K2(NO3)(N3) (space group Amm2)
functional: DFT-r2SCAN
calculated density: 2.15 g/cm^3
energy relative to competing phases: 111 meV atom⁻¹
atomisation energy per atom: 3.89 eV/atom

Zr2SnSb3 (space group P-4m2)
functional: DFT-r2SCAN
calculated density: 7.61 g/cm^3
density of states at the Fermi level: 0.33 per eV per atom